When the band of the Si-O stretch of OH bonded to Si (mixed with the bend of OH bonded to Si; one mode per cell) at the reacting site after the step O-H* + Si(nPr)Cl3 → O-Si(nPr)Cl2* + HCl on a-SiO₂ (4.1 OH/nm²) (1.5 nm² per periodic cell) is calculated with r²SCAN+rVV10 (remark: not checked against measurements; one small patch, and a learned potential made the glass; the product may have lower forms), the infrared band strength per cell for out-of-plane polarisation is 46 km/mol.

We ran PBEsol on the band of the bend of SiH bonded to three Si (2 modes per cell) at the reacting site after the step Si2H6(g) → Si2H5* + H* (at neighbouring atoms of two dimers in one row (bare Si and bare Ge)) on Si(001)-2×1 surface without adsorbates (2.4 nm² per periodic cell) (remark: not checked against measurements; the product may have lower forms) and found that its infrared band strength per cell for out-of-plane polarisation is 0.0 km/mol.